Calculated properties

With TM, we obtain for P substituting for Si (site 1 of 8) in GeSi8C (R3m) (1 in 32) a DOS near E_F (about ±0.4 eV) of 0.085 states/eV per atom.
Calculations on Ir substituting for Rh in YbRh2 (Fd-3m) (1 in 16) with DFT (PBEsol) (remark: doubtful) yield a DOS near E_F (about ±0.4 eV) of 4.482 states/eV per atom and a cell spin magnetic moment of 2.673 Bohr magnetons.
With r2SCAN+D3(BJ)-ATM+SOC, we obtain for the titanium aluminum arsenide Ti6AlAs2 (P-62m, No. 189) a DOS near E_F (about ±0.4 eV) of 0.527 states/eV per atom.
With DFT (r2SCAN), we obtain for a neutral interstitial C atom in Fe3Pt4Ni5 intermetallic (P-4m2, No. 115) (supercell size: 48 atoms) a DOS near E_F (about ±0.4 eV) of 0.653 states/eV per atom, a spin polarization near the Fermi level of -56.55 %, a cell spin magnetic moment of 60.1 Bohr magnetons and a maximum site-projected spin moment of 3.422 Bohr magnetons.
With DFT (r2SCAN), we obtain for GeSiCSn (Cm, No. 8) a DOS near E_F (about ±0.4 eV) of 0.035 states/eV per atom.
Calculations on Cu substituting for Pt (site 2 of 3) in Pt3Al (P4/mbm) (1 in 24) with DFT (r2SCAN) yield a DOS near E_F (about ±0.4 eV) of 0.466 states/eV per atom.
With DFT (r2SCAN), we obtain for PtPd2Ag3 (P-3m1) a DOS near E_F (about ±0.4 eV) of 0.617 states/eV per atom.
Calculations on Pt substituting for Ir in Cr3Ir (Pm-3n) (1 in 8) with r2SCAN+SOC yield a DOS near E_F (about ±0.4 eV) of 1.297 states/eV per atom.
Calculations on Zr substituting for W in WMoNi2 (P4/mmm) (1 in 8) with DFT (PBEsol) yield a DOS near E_F (about ±0.4 eV) of 0.922 states/eV per atom.
Calculations on a Ge substitutional on As (site 3 of 4) in In3Al3N2As4 (P3m1, No. 156) (site fraction 1/12) with DFT-LDA yield a DOS near E_F (about ±0.4 eV) of 0.132 states/eV per atom.
Calculations on a neutral H interstitial in Nb5SiAs2 (C2/c) (32-atom cell) with r2SCAN+SOC yield a DOS near E_F (about ±0.4 eV) of 0.507 states/eV per atom.
Calculations on Cd substituting for Al in MnCo2Al (Fm-3m) (1 in 8) with DFT-LDA yield a DOS near E_F (about ±0.4 eV) of 0.932 states/eV per atom, a spin polarization near the Fermi level of 57.71 %, a cell spin magnetic moment of 31.39 Bohr magnetons and a maximum site-projected spin moment of 2.621 Bohr magnetons.
With hybrid DFT (HSE06), we obtain for the iridium silicide Ir3Si (I4/mcm, No. 140) a DOS near E_F (about ±0.4 eV) of 0.378 states/eV per atom.
With DFT (PBEsol), we obtain for an Au substitutional on Pd (11-fold site) in palladium germanide Pd2Ge (P31m, No. 157) (site fraction 1/18) a DOS near E_F (about ±0.4 eV) of 0.200 states/eV per atom.
With HSE12s, we obtain for W3MoGeSi7 (Imm2, No. 44) a DOS near E_F (about ±0.4 eV) of 0.073 states/eV per atom.
With AM05, we obtain for Ti2C (I41/amd) a DOS near E_F (about ±0.4 eV) of 0.511 states/eV per atom.